Calculated properties

crystal, space group, theory, heat of formation [eV/atom]
NaLa(SO4)2·H2O, P3121, r²SCAN, -2.02